First-principles data

Calculations on AlCa3Na3Sb4 in P63mc with r2SCAN+rVV10 and r2SCAN yield a strongest infrared line of 145 cm-1, a strongest infrared line's intensity of 930 km/mol, a total infrared intensity of 2687 km/mol and a highest polar longitudinal frequency of 325 cm-1.

With r2SCAN+U, we obtain for CrAlCu2O4 in P-3m1 (absolute temperature 300 K) a median free path (heat carriers) of 120 nm, a median speed (heat carriers) of 4.2 km/s and a median lifetime (heat carriers) of 23 ps.

Calculations on strontium stannate in Imma with HSE06 hybrid DFT yield an electronic permittivity of 3.80, a refractive index of 1.95, a birefringence of 0.017, a reflectance below the gap of 0.103 and an electronic polarisability of 7.64 Å³ per formula unit.

With r2SCAN meta-GGA, we obtain for Zr3NiO in Cmcm a highest phonon frequency of 419 cm-1, a mean phonon frequency of 205 cm-1, a Debye temperature of the mean phonon frequency of 393 K, a widest phonon gap of 133 cm-1, a zero point energy of 38.1 meV/atom and an isochoric specific heat at 298 K of 0.326 J/(g K).

Calculations on electrons in InSeF in C2/m with r2SCAN + SOC yield a Seebeck coefficient at 900 K (doping 1e+18 per cm³) of -463 μV/K, a Seebeck coefficient at 900 K (doping 1e+19 per cm³) of -270 μV/K and a Seebeck coefficient at 900 K (doping 1e+20 per cm³) of -107 μV/K.

With r2SCAN + SOC, we obtain for holes in the valence band of WPb2O5 in C2/m a Seebeck coefficient at 300 K (doping 1e+18 per cm³) of 644 μV/K, a Seebeck coefficient at 300 K (doping 1e+19 per cm³) of 445 μV/K, a Seebeck coefficient at 300 K (doping 1e+20 per cm³) of 247 μV/K and a Seebeck coefficient at 300 K (doping 1e+21 per cm³) of 62 μV/K.

Calculations on γ''-Ni3Nb with r2SCAN meta-GGA yield a vibrational free energy (50 K) of 36 meV/atom, a vibrational free energy (100 K) of 33 meV/atom, a vibrational free energy (200 K) of 19 meV/atom, a vibrational free energy (298 K) of -6 meV/atom, a vibrational free energy (600 K) of -124 meV/atom and a vibrational free energy (1000 K) of -341 meV/atom.

With r2SCAN meta-GGA, we obtain for AlRhZrMg in F-43m (remark: without LO-TO splitting) a top optical phonon of 337 cm⁻¹.

Calculations on Ti4Co7Ge6 in Im-3m with r2SCAN meta-GGA yield a mean on site force constant (Ti) of 123 N/m, a mean on site force constant (Co) of 177 N/m and a mean on site force constant (Ge) of 205 N/m.

With r2SCAN meta-GGA, we obtain for LiNbO3-type magnesium metastannate a refractive indices for light polarised (across c) of 1.937 and a refractive indices for light polarised (along c) of 1.931.

With r2SCAN meta-GGA, we obtain for CuCa2 in Pnma a resistivity at 300 K (a) of 19 μΩ cm, a resistivity at 300 K (b) of 15 μΩ cm and a resistivity at 300 K (c) of 16 μΩ cm.

Calculations on NdEr3S6 in P21/m (at 300 K) with r2SCAN meta-GGA yield a lattice thermal conductivity within one 100 nm grain (a) of 1.6 W/(m K), a lattice thermal conductivity within one 100 nm grain (b) of 3.2 W/(m K) and a lattice thermal conductivity within one 100 nm grain (c) of 2.1 W/(m K).